Simulation summary

In the lab, unstrained CdTe (F-43m) shows a band gap of 1.45 eV (bulk). GW (G₀W₀@LDA) predicts that zinc-blende CdTe (F-43m) (-2.4% biaxial strain in the (001) plane) has a theoretical band gap of 1.1 eV.
MACE-MPA-0 (machine-learned potential) gives Ba₂ZnAsBi (Ima2) a bulk modulus of 32 GPa.
DFT (PBEsol) predicts that ScNiO3 (P4mm) (at 4.5 GPa) has a change in volume of -3.147 %.
SevenNet-l3i5+D3(BJ) (machine-learned potential) gives ordered Mg₀.₅Zn₀.₅O (P-6m2) (-0.75% biaxial strain in the (10-10) plane) an energy relative to the unstrained cell of 0.603 meV/atom and a mean in-plane stress, positive in tension of -1.142 GPa.
DFT (PBE) predicts that ordered Sn₀.₅Si₀.₅O₂ (P2₁) (remark: doubtful) has a hole mass (harmonic mean over directions) of 4.521 m_e.
SevenNet-l3i5 (machine-learned potential) gives VSeO5 (Pnma) (remark: without LO-TO splitting) a top optical phonon of 975 cm-1.
DFT (PBEsol) gives PtCoNi₂Si₄ (Pm) an energy of formation of -0.7 eV/atom.
MACE-MPA-0 (machine-learned potential) predicts that KLiTi4O8 (F-43m) has an energy of formation of -2.8 eV/atom.
DFT (PBE) gives ordered Sn₀.₂₅Ge₀.₃₇₅Si₀.₃₇₅ (Cm) a density of states within about 0.4 eV of the Fermi level of 0.061 states/eV per atom.
DFT (PBE) gives ordered Hf₀.₅Ti₀.₅O₂ (P2/c) (+0.8% biaxial strain in the (001) plane) a volume of 11 Å³/atom.
DFT (PBE) gives TiSn₃O₈ (Immm) (-4.5% uniaxial strain along [100]) a lattice constant a of 6.069 Å, a lattice constant b of 6.866 Å, a lattice constant c of 6.879 Å, a density of 6.164 g/cm³, a mean distance to the nearest neighbour of 2.007 Å and a shortest distance from Ti to its first shell of neighbours of 1.950 Å.
AM05 gives ordered Sc₀.₅Al₀.₅N (R-3m) (+3% uniaxial strain along [11-20]) (remark: doubtful) a mean electron mass of 0.36 m_e.